PBEsol run on Cl2 Li1 Rb1 (100) [Cmcm, orthorhombic], 8.2 Å thick layer finished: ionization potential = 6.4 eV
vdW-DF2 run on Be1 S4 Zn3 (100) [I-42m, tetragonal], 13.1 Å thick layer finished: ionization potential = 6.7 eV
MS-B86bl run on F1 H4 Na5 (110) [C2/m, monoclinic], 9.5 Å thick layer finished: ionization potential = 4.2 eV
HISS run on Mg2 O7 V2 (110) [C2/m, monoclinic], 10.1 Å thick layer finished: ionization potential = 9.4 eV
r²SCAN+rVV10 run on Ca4 Pb1 Te5 (001) [I4/mmm, tetragonal], 15.8 Å thick layer finished: ionization potential = 4.5 eV
LDA run on Hg1 Mg1 S4 Zn2 (11-20) [R3m, rhombohedral], 9.8 Å thick layer finished: ionization potential = 5.9 eV
HSE12s run on As4 In2 Sr3 (110) [C2/m, monoclinic], 12.1 Å thick layer finished: ionization potential = 3.9 eV
LDA run on Mo2 S1 Se1 Te2 [Cm, monoclinic], two-dimensional (2D) nanosheet, 3L (remark: doubtful) finished: ionization potential = 5.3 eV